Simulation summary

According to HSE06 on r2SCAN geometries, Zn2SnO4 (P4122), with 6.25% of Zn replaced by Ge (1.5 × 10^21 cm^-3) (charge-neutral periodic doping, site bonded to 4 oxygen atoms, cell fixed to the undoped r2SCAN lattice, dopant site symmetry 2, no spin-orbit interaction) (remark: not checked against measurements; another form is close in energy, and other methods may prefer it) has a calculated mean energy of the impurity band in the gap (above the valence band edge) of 2.30 eV, a calculated bottom of the impurity band in the gap (above the valence band edge) of 1.87 eV, a calculated top of the impurity band in the gap (above the valence band edge) of 2.37 eV, a filling of the impurity band in the gap of 100 %, a share on Ge of the impurity band in the gap of 31 % and a share on Ge's neighbors of the impurity band in the gap of 46 %. At the HSE06 on r2SCAN geometries level, P63mc 4H-SiC with 1.56% substitution of C by O (7.6×10²⁰ cm⁻³) (periodic neutral impurity centers of C_1h symmetry, pseudo-cubic site with a first shell of 4 Si, pristine r2SCAN lattice vectors, non-SOC calculation) (remark: not checked against measurements; another form is close in energy, and other methods may prefer it) shows a calculated mean energy of the impurity band in the gap (above the valence band edge) of 1.11 eV, a calculated bottom of the impurity band in the gap (above the valence band edge) of 0.95 eV, a calculated top of the impurity band in the gap (above the valence band edge) of 1.16 eV, a filling of the impurity band in the gap of 100 %, a share on O of the impurity band in the gap of 17 % and a share on O's neighbors of the impurity band in the gap of 38 %. At the LAK on r2SCAN geometries level, InGaZnO4:Sn (R3m, 25% substitution on the Zn site, [Sn] = 3.1×10²¹ cm⁻³) (crystal with separate Ga and Zn layers, neutral dopants in a periodic supercell, undoped r2SCAN lattice parameters, C_s site symmetry, without SOC) (remark: not checked against measurements; the host is distorted throughout the cell; another form is close in energy, and other methods may prefer it) shows a calculated mean energy of the impurity band in the gap (above the valence band edge) of 2.49 eV, a calculated bottom of the impurity band in the gap (above the valence band edge) of 1.44 eV, a calculated top of the impurity band in the gap (above the valence band edge) of 2.81 eV, a filling of the impurity band in the gap of 100 %, a share on Sn of the impurity band in the gap of 31 % and a share on Sn's neighbors of the impurity band in the gap of 44 %. At the r2SCAN level, Mg-doped Si (Fd-3m, 3.12 at.% substitutional Mg, 1.5×10²¹ cm⁻³) (periodic dopants in charge state q = 0, undoped lattice parameters from r2SCAN, w/o SOC) (remark: not checked against measurements; its carriers are neither clearly free nor bound; the valence band edge is ill-defined) shows a calculated mean energy of the impurity band in the gap (above the valence band edge) of 0.17 eV, a calculated bottom of the impurity band in the gap (above the valence band edge) of -0.09 eV, a calculated top of the impurity band in the gap (above the valence band edge) of 0.51 eV, a filling of the impurity band in the gap of 39 %, a share on Mg of the impurity band in the gap of 5 % and a share on Mg's neighbors of the impurity band in the gap of 36 %. At the r2SCAN level, O-substituted Si3Ge (P-4m2, 2.08% of Si atoms replaced, dopant density 7.5×10²⁰ cm⁻³) (ordered alloy, periodic neutral dopants, 2Si+2Ge neighbor site, undoped r2SCAN lattice parameters, site sym. mm2, w/o SOC) (remark: not checked against measurements; the valence band edge is ill-defined) shows a calculated mean energy of the impurity band in the gap (above the valence band edge) of 0.41 eV, a calculated bottom of the impurity band in the gap (above the valence band edge) of 0.21 eV, a calculated top of the impurity band in the gap (above the valence band edge) of 0.73 eV, a filling of the impurity band in the gap of 0.0 %, a share on O of the impurity band in the gap of 1 % and a share on O's neighbors of the impurity band in the gap of 47 %. According to LAK on r2SCAN geometries, InGaZnO4:Pb (R3m, 25% substitution on the Zn site, [Pb] = 3.1×10²¹ cm⁻³) (crystal with separate Ga and Zn layers, neutral dopants in a periodic supercell, undoped r2SCAN lattice parameters, C_s site symmetry, without SOC) (remark: not checked against measurements; the host is distorted throughout the cell) has a calculated mean energy of the impurity band in the gap (above the valence band edge) of 1.60 eV, a calculated bottom of the impurity band in the gap (above the valence band edge) of 0.83 eV, a calculated top of the impurity band in the gap (above the valence band edge) of 1.80 eV, a filling of the impurity band in the gap of 100 %, a share on Pb of the impurity band in the gap of 29 % and a share on Pb's neighbors of the impurity band in the gap of 54 %. According to HSE06 on r2SCAN geometries, InN (space group P6_3mc) doped with 8.9×10²⁰ cm⁻³ of C replacing 2.78% of the In atoms (neutral dopant superlattice, lattice fixed at the undoped r2SCAN value, C_s site, without SOC) (remark: not checked against measurements) has a calculated mean energy of the impurity band in the gap (above the valence band edge) of 0.27 eV, a calculated bottom of the impurity band in the gap (above the valence band edge) of 0.21 eV, a calculated top of the impurity band in the gap (above the valence band edge) of 0.29 eV, a filling of the impurity band in the gap of 100 %, a share on C of the impurity band in the gap of 0.0 % and a share on C's neighbors of the impurity band in the gap of 56 %.